Calculated properties

MoOCl$_{4}$/Al(CH$_{3}$)$_{3}$ thermal ALD process for Mo on Mo(111), doses: 10 Pa for 2 s then 100 Pa for 10 s, with 5 s purges / a mean-field microkinetic model on optB88-vdW//rev-vdW-DF2 (worse than guessing on published processes) (remark: this model missed its lab check; a real surface may go on oxidising; saturation is unsure, as dense layers rebuild the surface; no growth of Mo, with solid C favoured; that may be false, as this functional puts deposition too far uphill) / net number of Mo atoms deposited per unit area per cycle at 100 °C: 0.00 atoms/nm² / net number of Mo atoms deposited per unit area per cycle at 300 °C: 0.00 atoms/nm² / net number of Mo atoms deposited per unit area per cycle at 400 °C: 0.00 atoms/nm²